Simulation summary

Formula & Symmetry & Case & Theory & Remark & Result \\
\hline
Cs2TlSb & P21/m & (010) surface, 7.1 Å film & PET-MAD-S 1.6 (machine-learned potential) & - & surface energy per unit area 0.27 J/m^2 \\
RhZnYGe$_{2}$ & I$\bar{4}$m2 & (100) face, 8.0 Å film & rMS-RPBEl & doubtful: it includes the strain energy of another functional's geometry & surface energy per unit area 1.31 J/m^2 \\
L12 Rh$_{3}$Ta & - & - & optB88-vdW & - & DOS within ~0.2 eV of E$_{F}$ 0.535 states/eV per atom; mean magnitude of the group velocity on the Fermi surface 5.320 10⁵ m/s \\
BaPtO3 & P63mc & - & TPSS & doubtful & CBM effective mass 1.37 m₀ \\
FeBe$_{12}$ & I4/mmm & Fe-site Ti, 1 in 4 & HISS & - & DOS within ~0.4 eV of E$_{F}$ 0.119 states/eV per atom; spin polarization near the Fermi level -6.72 %; M$_{tot}$ per cell 7.435 μ_B; largest atomic spin magnetic moment 3.121 μ_B \\
GaZnAlCu$_{5}$ & Fmm2 & - & EV93 & - & DOS within ~0.4 eV of E$_{F}$ 0.225 states/eV per atom \\
rutile SnO$_{2}$ & P4$_{2}$/mnm & (101) face, 8.0 Å film & HSE06 & - & surface energy per unit area 1.65 J/m^2 \\
Sn$_{2}$Pb$_{2}$SSe$_{3}$ & P4mm & Se-site Bi (site 2 of 3), 1 in 12 & HSE06 & doubtful & M$_{tot}$ per cell 0.000 μ_B; largest atomic spin magnetic moment 0.000 μ_B \\